We ran PBEsol ΔSCF on r²SCAN geometries on Ta on Hf's site next to a vacancy of Zr in HfZrO4 (Pc) (polar orthorhombic phase, Hf and Zr in alternate (001) planes, charge -1, atom: Ta with 7 O at 1.90 to 2.29 Å, part of the defect) (remark: such values missed their lab check, which had only other elements; the frozen core may make Ta's shifts 10 to 20% too large) and found that its Ta 4f core-level binding energy shift relative to substitutional Ta on the Hf site in charge state +1 is -0.63 eV.